Calculated properties

Formula; Symmetry; Theory; Result
K3LuB24; Amm2, no. 38; r²SCAN; "unscreened free-electron (Drude) plasma energy 2.92 eV; smallest principal Drude plasma energy ħω_p 1.41 eV; lowest bulk plasmon energy 1.40 eV; spectral width of the transmission window above the plasmon 0.00 eV; percentage of solar radiation absorbed by an opaque slab 66 %; luminous transmittance of a 10 nm thick film 76 %"
Ca6Ga5Al; Cmmm; r²SCAN; "unscreened free-electron (Drude) plasma energy 6.07 eV; smallest principal Drude plasma energy ħω_p 6.01 eV; lowest bulk plasmon energy 11.37 eV; negative of the ratio of the real to the imaginary part of the permittivity at 633 nm 0.85; percentage of solar radiation absorbed by an opaque slab 32 %; luminous transmittance of a 10 nm thick film 39 %"